| Formula | System | Method | Remark | Result |
|---|---|---|---|---|
| O dangling bond (backed by three Hf) near the interface of amorphous HfO2 on monolayer MoS2 | 1.8 Å into the amorphous HfO2 from interface 1, total charge 0, reaction: O-H + H′2 → O-H′ + HH′ | r²SCAN+rVV10 + transition-state theory with a kT/h prefactor | one path at one site in one model; not checked against measurements | base-10 logarithm of the zero-point-corrected forward rate in s⁻¹ at 125 °C 0.6; base-10 logarithm of the zero-point-corrected forward rate in s⁻¹ at 400 °C 5.9; log10 of the backward rate constant in s⁻¹, including ZPE correction, at 125 °C 1.6; log10 of the backward rate constant in s⁻¹, including ZPE correction, at 400 °C 6.4 |
| O vacancy in the interfacial region between an amorphous Al2O3 film and the ZnO(11-20) substrate | 3.8 Å into the ZnO from interface 1, total charge +1, reaction: H in the O vacancy → the vacancy + H on a nearby anion | HSE06 + transition-state theory with a kT/h prefactor | one path at one site in one model; not checked against measurements | base-10 logarithm of the zero-point-corrected forward rate in s⁻¹ at 125 °C -12.5; base-10 logarithm of the zero-point-corrected forward rate in s⁻¹ at 400 °C -1.9 |
| regular O atom near the interface of amorphous Al2O3 on bixbyite In2O3(001) | 1.1 Å into the amorphous Al2O3 from interface 2, total charge +1, reaction: O-H → H on another O, sought towards the channel's middle | HISS + transition-state theory with a kT/h prefactor | one path at one site in one model; not checked against measurements | base-10 logarithm of the zero-point-corrected forward rate in s⁻¹ at 125 °C 10.3; base-10 logarithm of the zero-point-corrected forward rate in s⁻¹ at 400 °C 11.6; log10 of the backward rate constant in s⁻¹, including ZPE correction, at 125 °C 9.2; log10 of the backward rate constant in s⁻¹, including ZPE correction, at 400 °C 10.9 |
| missing O atom near the interface of amorphous SiO2 with amorphous InGaZnO4 | 0.3 Å into the amorphous SiO2 from interface 1, total charge +2, reaction: H in the O vacancy + H on a nearby anion → the vacancy + H2 | HISS + transition-state theory with a kT/h prefactor | one path at one site in one model; the H2 is bound to the site; not checked against measurements | base-10 logarithm of the zero-point-corrected forward rate in s⁻¹ at 125 °C -11.3; base-10 logarithm of the zero-point-corrected forward rate in s⁻¹ at 400 °C -1.2 |
| O vacancy close to the GaN(0001)/Al2O3 interface | 0.8 Å into the amorphous Al2O3 from interface 1, the Ga face, (0001), of GaN against Al2O3, total charge +1, reaction: H in the O vacancy → the vacancy + H on a nearby anion | r²SCAN + transition-state theory with a kT/h prefactor | one path at one site in one model; not checked against measurements | base-10 logarithm of the zero-point-corrected forward rate in s⁻¹ at 125 °C -17.8; base-10 logarithm of the zero-point-corrected forward rate in s⁻¹ at 400 °C -5.0 |
| a Si dangling bond (backed by three Si) near the interface of SiO2 on Si0.75Ge0.25(001) strained to Si | 0.8 Å into the Si0.75Ge0.25 from interface 2, total charge 0, reaction: Si-H → bare Si + H on a nearby anion | r²SCAN + transition-state theory with a kT/h prefactor | one path at one site in one model; the same calculation in HSE06 missed its lab check | base-10 logarithm of the zero-point-corrected forward rate in s⁻¹ at 125 °C -21.9; base-10 logarithm of the zero-point-corrected forward rate in s⁻¹ at 400 °C -7.5 |
| a Ge dangling bond (backed by two Si and one Ge) near the interface of SiO2 on relaxed Si0.25Ge0.75(001) | 0.9 Å into the Si0.25Ge0.75 from interface 1, total charge 0, reaction: Ge-H → bare Ge + H in a nearby bond | HSE06 + transition-state theory with a kT/h prefactor | one path at one site in one model; this method missed its lab check | base-10 logarithm of the zero-point-corrected forward rate in s⁻¹ at 125 °C -14.5; base-10 logarithm of the zero-point-corrected forward rate in s⁻¹ at 400 °C -3.1 |
| near-interface Ge dangling bond with two Si and one Ge back-bonds at SiO2 on strain-relaxed Si0.5Ge0.5(001) | 0.9 Å into the Si0.5Ge0.5 from interface 1, total charge 0, reaction: Ge• + HF → Ge-F + H | HSE06 + transition-state theory with a kT/h prefactor | one path at one site in one model; the released atom ends up bonded, not free; not checked against measurements | base-10 logarithm of the zero-point-corrected forward rate in s⁻¹ at 125 °C -1.3; base-10 logarithm of the zero-point-corrected forward rate in s⁻¹ at 400 °C 4.8 |
| near-interface O vacancy in GeO2/Ge(001) | 0.6 Å into the amorphous GeO2 from interface 1, total charge 0, reaction: Ge-Ge + H2O → Ge-OH + H-Ge | RPBE + transition-state theory with a kT/h prefactor | one path at one site in one model; an end point may not be fully relaxed; may include a change elsewhere in the stack; the path dips below its start; not checked against measurements | base-10 logarithm of the zero-point-corrected forward rate in s⁻¹ at 125 °C 7.7; base-10 logarithm of the zero-point-corrected forward rate in s⁻¹ at 400 °C 10.0 |
| trivalent silicon defect (neighbors: 2 Ge + 1 O) near the interface of Si-lattice-matched strained Si0.75Ge0.25(001) with a HfO2-on-SiO2 dielectric | 0.4 Å into the Si0.75Ge0.25 from interface 4, the lower (001) face of Si0.75Ge0.25 against SiO2, total charge 0, reaction: among the atoms of Si-H + HCl, a step that breaks Si-H, O-H and Hf-Cl and forms Si-Cl and H-H | r²SCAN+rVV10 + transition-state theory with a kT/h prefactor | one path at one site in one model; a more direct path may be much lower; not checked against measurements | base-10 logarithm of the zero-point-corrected forward rate in s⁻¹ at 125 °C -11.1; base-10 logarithm of the zero-point-corrected forward rate in s⁻¹ at 400 °C -1.1 |
| a C dangling bond (backed by three C, a C on a Si site of the top layer) near the interface of SiO2 on the polar faces of 4H-SiC (model 4) | 0.9 Å into the 4H-SiC from interface 1, the Si face, (0001), of 4H-SiC against SiO2, total charge 0, reaction: C-H + H2O → C-OH + H2 | HSE06 + transition-state theory with a kT/h prefactor | one path at one site in one model; not checked against measurements | base-10 logarithm of the zero-point-corrected forward rate in s⁻¹ at 125 °C -45.9; base-10 logarithm of the zero-point-corrected forward rate in s⁻¹ at 400 °C -21.6 |
| regular Si–O bond near the interface between amorphous SiO2 and amorphous HfO2 on top of it | 1.3 Å into the amorphous SiO2 from interface 1, total charge 0, reaction: Si-O + H2 → Si-H + H-O | HSE06 + transition-state theory with a kT/h prefactor | one path at one site in one model; not checked against measurements | base-10 logarithm of the zero-point-corrected forward rate in s⁻¹ at 125 °C -38.8; base-10 logarithm of the zero-point-corrected forward rate in s⁻¹ at 400 °C -17.4 |